DFT results

HSE12 predicts that the SrGaAlSe4 (101) surface (space group P4/nbm) (7.2 Å slab) (remark: doubtful: it includes the strain energy of another functional's geometry) has a surface energy γ of 0.59 J m-2. MEAM (force field) predicts that the (110) surface of Mn3Co (space group P4/mmm) (3.9 Å film) has a surface energy γ of 1.49 J m-2. DFT-r2SCAN gives the (110) surface of V5Mo3 (space group P4/mmm) (6.4 Å film) a surface energy γ of 2.84 J m-2. DFT (LDA) predicts that the Cs4PtO4 (010) surface (space group C2/m) (6.6 Å slab) (remark: doubtful: it includes the strain energy of another functional's geometry) has a surface energy γ of 0.50 J m-2. DFT-r2SCAN predicts that the PdNi2Ge2 (010) surface (space group Pm) (9.2 Å slab) has a surface energy γ of 1.47 J m-2. DFT-r2SCAN predicts that the (10-10) surface of Hf2ZrMo3N6 (space group P-62m) (4.4 Å film) has a surface energy γ of 2.53 J m-2. SevenNet-l3i5 (machine-learned potential) predicts that the Y3AuZn2 (10-10) surface (space group P-3m1) (13.0 Å slab) has a surface energy γ of 0.75 J m-2. DFT-PBEsol predicts that the U2N2Te (101) surface (space group I4/mmm) (3.7 Å slab) has a surface energy γ of 1.26 J m-2. DFT-r2SCAN gives the (11-20) surface of RbK2Bi (space group P-6m2) (9.3 Å film) a surface energy γ of 0.28 J m-2. DFT (LDA) predicts that the TiMo3 (010) surface (space group P21/m) (6.6 Å slab) (remark: doubtful: it includes the strain energy of another functional's geometry) has a surface energy γ of 3.19 J m-2. DFT-r2SCAN predicts that the MnCo2Ga3 (110) surface (space group P4/mmm) (3.9 Å slab) (remark: doubtful) has a surface energy γ of 1.34 J m-2. DFT-HSE06 gives the Bi2OSF2 (110) surface (space group Pmc21) (10.3 Å slab) (remark: doubtful: it includes the strain energy of another functional's geometry) a surface energy γ of 0.29 J m-2. DFT-r2SCAN predicts that the Pd5Sn2 (110) surface (space group Ibam) (11.5 Å slab) has a surface energy γ of 1.12 J m-2. SevenNet-0 (machine-learned potential) predicts that the ordered Cd0.8Hg0.2O (001) surface (space group I4/m) (7.1 Å slab) has a surface energy γ of 0.49 J m-2. DFT-PBEsol gives the YAgAl4Ge2 (11-20) surface (space group R-3m) (8.4 Å slab) a surface energy γ of 1.12 J m-2. HISS predicts that the CdHg2SSe2 (100) surface (space group Cmc21) (12.8 Å slab) (remark: doubtful: it includes the strain energy of another functional's geometry) has a surface energy γ of 0.18 J m-2. DFT-r2SCAN predicts that the IrSn4 (100) surface (space group P4/nbm) (9.5 Å slab) has a surface energy γ of 0.95 J m-2. DFT-HSE06 predicts that the (001) surface of Ti2As (space group Pnma) (12.2 Å film) (remark: doubtful: it includes the strain energy of another functional's geometry) has a surface energy γ of 1.86 J m-2. PET-OMat-S (machine-learned potential) predicts that the HPN2 (100) surface (space group P212121) (9.3 Å slab) has a surface energy γ of 1.91 J m-2. DFT-r2SCAN gives the α-NbPt3 (100) surface (9.1 Å slab) a surface energy γ of 1.96 J m-2. DFT (LDA) predicts that the Y2NiGe6 (010) surface (space group Amm2) (5.9 Å slab) (remark: doubtful: it includes the strain energy of another functional's geometry) has a surface energy γ of 1.38 J m-2. HSE12s gives the Co2Pt2Ni3 (100) surface (space group C2/m) (4.0 Å slab) (remark: doubtful: it includes the strain energy of another functional's geometry) a surface energy γ of 1.52 J m-2. HISS gives the (10-10) surface of BaPdO3 (space group P63mc) (14.7 Å film) (remark: doubtful: it includes the strain energy of another functional's geometry) a surface energy γ of 0.52 J m-2. DFT-PBEsol predicts that the (010) surface of TaNb2Mo3 (space group Amm2) (8.0 Å film) has a surface energy γ of 3.33 J m-2. DFT-HSE06 gives the Ni2ZrGe2 (100) surface (space group P4/nmm) (3.8 Å slab) (remark: doubtful: it includes the strain energy of another functional's geometry) a surface energy γ of 1.51 J m-2. MACE-MPA-0 (machine-learned potential) gives the La4Zn2O (001) surface (space group I4/mmm) (7.3 Å slab) a surface energy γ of 0.63 J m-2. DFT-PBEsol gives the (010) surface of TiNi5 (space group Cmmm) (5.3 Å film) a surface energy γ of 2.44 J m-2. DFT-PBEsol predicts that the (010) surface of SrV2O6 (space group C2/m) (3.6 Å film) has a surface energy γ of 0.48 J m-2. DFT-HSE06 predicts that the ordered TaW0.8Mo0.2 (101) surface (space group P4/mmm) (12.6 Å slab) (remark: doubtful: it includes the strain energy of another functional's geometry) has a surface energy γ of 3.61 J m-2. DFT-r2SCAN gives the Y2Te3 (100) surface (space group Fddd) (8.6 Å slab) a surface energy γ of 0.70 J m-2. mBEEF predicts that the Cs2HgF6 (110) surface (space group Fm-3m) (12.8 Å slab) (remark: doubtful: it includes the strain energy of another functional's geometry) has a surface energy γ of 0.16 J m-2. SOGGA predicts that the TaPt2Se3Te3 (010) surface (space group Cm) (5.8 Å slab) (remark: doubtful: it includes the strain energy of another functional's geometry) has a surface energy γ of 0.61 J m-2.